Calculated properties

Pnma Ni3B(011) on Pnma Sr2Si(001) by r2SCAN+rVV10 => shortest interatomic distance across the interface 2.23 angstrom, interface dipole barrier 2.53 eV